DFT results

Ca2AgAu (Pmc21) was studied in r2SCAN meta-GGA, where its nearest neighbours (Ag–Au) equals 2.87 Å and its nearest neighbours (Ca–Au) equals 3.12 Å. Within r²SCAN+rVV10, monoclinic KLiHgSe2 (C2/m, #12) is found to have a nearest neighbours (Li–Se) of 2.54 Å, a nearest neighbours (Hg–Se) of 2.60 Å and a nearest neighbours (K–Se) of 3.24 Å. trigonal CaBiIrO6 (P-31c, #163) was studied in r2SCAN meta-GGA, where its nearest neighbours (Ir–O) equals 1.92 Å, its nearest neighbours (Ca–O) equals 2.28 Å and its nearest neighbours (Bi–O) equals 2.30 Å. Within r²SCAN+rVV10, monoclinic Na3AcBi2Se6 (C2/m, #12) is found to have a nearest neighbours (Bi–Se) of 2.95 Å, a nearest neighbours (Na–Se) of 2.95 Å and a nearest neighbours (Ac–Se) of 3.08 Å. rhombohedral Y4RhIr2 (R-3m, #166) was studied in r2SCAN meta-GGA, where its nearest neighbours (Y–Ir) equals 2.93 Å and its nearest neighbours (Y–Rh) equals 2.95 Å. Zr2FeNi3 (R-3m) was studied in r2SCAN meta-GGA, where its nearest neighbours (Fe–Ni) equals 2.45 Å and its nearest neighbours (Zr–Ni) equals 2.84 Å. CrO(PO4) (Cc) was studied in r²SCAN+U, where its nearest neighbours (P–O) equals 1.52 Å and its nearest neighbours (Cr–O) equals 1.53 Å. triclinic Cs4Th2(P2S6)3 (P-1, #2) was studied in r²SCAN+rVV10, where its nearest neighbours (P–S) equals 1.97 Å, its nearest neighbours (Th–S) equals 2.83 Å and its nearest neighbours (Cs–S) equals 3.44 Å. Within r2SCAN meta-GGA, orthorhombic La3Zn3Ga2 (Cmcm, #63) is found to have a nearest neighbours (Zn–Ga) of 2.61 Å and a nearest neighbours (La–Zn) of 3.11 Å. Within r²SCAN+rVV10, cubic GaV4Te8 (F-43m, #216) is found to have a nearest neighbours (Ga–Te) of 2.62 Å and a nearest neighbours (V–Te) of 2.67 Å. Within r2SCAN meta-GGA, tetragonal Ba4MgZn (P4/mmm, #123) is found to have a nearest neighbours (Ba–Zn) of 3.54 Å and a nearest neighbours (Ba–Mg) of 3.73 Å. orthorhombic Hf3PdN (Cmcm, #63) was studied in r2SCAN meta-GGA, where its nearest neighbours (Hf–N) equals 2.25 Å and its nearest neighbours (Hf–Pd) equals 2.75 Å. Within r2SCAN meta-GGA, cubic Ag2ZrIn (Fm-3m, #225) is found to have a nearest neighbours (Ag–In) of 2.93 Å and a nearest neighbours (Ag–Zr) of 2.93 Å. (C6H4S4)(C6O2I4) (P-1) was studied in r²SCAN+rVV10, where its nearest neighbours (C–H) equals 1.08 Å, its nearest neighbours (C–O) equals 1.24 Å, its nearest neighbours (C–C) equals 1.34 Å, its nearest neighbours (C–S) equals 1.72 Å and its nearest neighbours (C–I) equals 2.08 Å. monoclinic MgI2·2H2O (C2/m, #12) was studied in r²SCAN+rVV10, where its nearest neighbours (O–H) equals 0.97 Å, its nearest neighbours (Mg–O) equals 2.01 Å and its nearest neighbours (H–I) equals 2.57 Å. Within r²SCAN+rVV10, tetragonal Ba2GeBi5 (I4mm, #107) is found to have a nearest neighbours (Ge–Bi) of 2.87 Å and a nearest neighbours (Ba–Bi) of 3.69 Å.